First-principles data

DFT-PBEsol gives Ba2Lu2O5 in P4/mmm an elastic stiffness c13 of 62.95 GPa, an elastic stiffness c33 of 131.6 GPa, an elastic stiffness c44 of 40.06 GPa and an isotropic Poisson ratio (VRH) of 0.387.